Simulation summary

Crystal & Symmetry & Method & Mean atomic volume [A^3/atom] \\
\hline
SnCdCu2S2Se2 & Fmm2, no. 42 & PBEsol & 22.4 \\
CoNiGe2Si2 & R3m & r2SCAN & 13.7 \\